MnVO4 (Cmmm), (100) surface, 12.6 Å film by PBEsol → mean distance to the closest neighbouring atom 1.821 Å, film thickness t from the outermost nuclear positions 12.12 Å, closest atom–atom distance 1.724 Å
orthorhombic LiBC₅ (Amm2) by PBE → heat of formation -0.23 eV/atom
(001) rock-salt gallium nitride surface (Fm3̄m), film thickness 12.7 Å by PBE → ionization potential 4.68 eV [measured: GaN (P63mc): ionisation energy 7.5 eV (p-type; sum of electron affinity and band gap)]
FeCoPt2 (Pmmm), (110) surface, 4.4 Å film by PBE (remark: doubtful) → mean density of states in a window of roughly ±0.2 eV centred on EF 1.049 states/eV per atom, spin polarisation in the vicinity of the Fermi level -56.21 %, largest local spin magnetic moment μ_spin 3.155 Bohr magnetons